Calculated properties

[DFT-HSE06] monoclinic MgSbS2Br (space group C2/m): average volume per atom = 23.9 Å³/atom
[optB88-vdW] In4Al4NAs7 (space group R3m): theoretical electronic band gap = 0.00 eV